First-principles data

moissanite-6H (SiC), started as P63mc (form 2) by DFT (PBE) -> relative energy E_rel (reference: P3m1 structure) -0.14 meV atom⁻¹